DFT results

Ir3RhAs4I4, sheet | GGA-PBEsol (remark: doubtful: the cell and its end members may not have kept one structure) | mixing enthalpy ΔH_mix with respect to RhAsI and IrAsI in the same 2D structure: -7.894 meV atom⁻¹